Simulation summary

SiCl3F adsorbed on Co/Si-terminated CoSi(100) / rev-vdW-DF2 / shortest bond from adsorbate Cl to surface Co: 2.44 Å / F-Si bond length within the adsorbate: 1.59 Å / longest Si-Cl bond length within the adsorbate: 2.07 Å
Cl2 on unpassivated, bare Co(0001), coverage 1.19 per nm², reacted: split into 2 × Cl (on Co), 1 Cl-Cl bond opened / RPBE / shortest bond from adsorbate Cl to surface Co: 2.36 Å